First-principles data

compound & system & functional & remark & base-10 logarithm of the per-site reverse rate constant in s⁻¹ at 300 °C and unit coverages \\
\hline
the reaction H2O* + I* → HI* + OH* on Si-terminated TaSi2(10-12) & - & harmonic transition-state theory on r2SCAN+rVV10//rev-vdW-DF2 & the same calculation in rev-vdW-DF2 missed its lab check on barriers & 10.5 \\
the reaction SiH3I* → SiH3* + I* on Mo(111) & - & harmonic transition-state theory on RPBE//rev-vdW-DF2 & it probably has a faster way to split; no saddle, as the path falls straight to the products; a reactant or product has no intact minimum & -6.2 \\
reaction BC* → B* + C* on Si-terminated C54-TiSi2(111) & - & harmonic transition-state theory on RPBE//rev-vdW-DF2 & the surface itself rearranges; the saddle has no imaginary mode on a rigid slab & 2.7 \\
MoO$_{2}$Br$_{2}$(ads) → MoO$_{2}$Br(ads) + Br(ads) on Si-terminated tetragonal MoSi$_{2}$(112) & - & harmonic transition-state theory on r2SCAN+rVV10//rev-vdW-DF2 & the same calculation in rev-vdW-DF2 missed its lab check on barriers; the surface itself rearranges & 1.4 \\
the reaction WOCl4* + SiCl3* → WOCl3* + SiCl4* on Si-terminated tetragonal WSi2(112) & - & harmonic transition-state theory on optB88-vdW//rev-vdW-DF2 & the same calculation in rev-vdW-DF2 missed its lab check on barriers; the surface itself rearranges; a lower path, on which other bonds change too, may exist; the barrier may be far too high, as the path may not begin at the reactant's lowest pose; further bonds break past the saddle & -5.3 \\
reaction Al(CH3CH(CH2)CH3)3* + Co(tmeda)Cl2* → Al(CH3CH(CH2)CH3)3Cl* + Co(tmeda)Cl* on Al/Co-terminated CoAl(110) & tmeda: tetramethylethylenediamine & harmonic transition-state theory on RPBE//rev-vdW-DF2 & only an estimate, as no saddle converged & -5.1 \\
Al(C$_{2}$H$_{5}$)* + H* → C$_{2}$H$_{6}$* + Al* on Al$_{3}$Ta(110) (Al termination) & - & harmonic transition-state theory on optB88-vdW//rev-vdW-DF2 & the same calculation in rev-vdW-DF2 missed its lab check on barriers & -4.5 \\
surface reaction AlH(CH$_{3}$)F_ads → AlHF_ads + CH$_{3}$_ads at the Al/Rh-terminated (110) surface of RhAl & - & harmonic transition-state theory on optB88-vdW//rev-vdW-DF2 & the same calculation in rev-vdW-DF2 missed its lab check on barriers; a bond is so stretched that an adsorbate may be little more than its pieces & 9.5 \\
the reaction Ru(CO)3* → Ru(CO)2* + CO* on Ru(10-11) & - & harmonic transition-state theory on optB88-vdW//rev-vdW-DF2 & the same calculation in rev-vdW-DF2 missed its lab check on barriers; the barrier may be too low, as DFT didn't follow the whole path; an earlier saddle may be higher & 7.7 \\
reaction Nb(cyclo[CCHCHCHCH])(Cp)* → Nb(Cp)* + cyclo[CCHCHCHCH]* on Si-terminated NbSi2(10-12) & - & harmonic transition-state theory on optB88-vdW//rev-vdW-DF2 & the same calculation in rev-vdW-DF2 missed its lab check on barriers; the surface itself rearranges; the barrier may be far too high, as the path may not begin at the reactant's lowest pose & 1.4 \\
decomposition of surface-bound AlCl$_{2}$ to surface-bound AlCl and chlorine adatom on W(110) & - & harmonic transition-state theory on optB88-vdW//rev-vdW-DF2 & the same calculation in rev-vdW-DF2 missed its lab check on barriers & 7.6 \\
AlH(N(CH$_{3}$)$_{2}$)* → AlH* + N(CH$_{3}$)$_{2}$* on Al/Ir-terminated IrAl(110) & - & harmonic transition-state theory on r2SCAN+rVV10//rev-vdW-DF2 & the same calculation in rev-vdW-DF2 missed its lab check on barriers; the barrier may be far too high, as the path may not begin at the reactant's lowest pose & 9.8 \\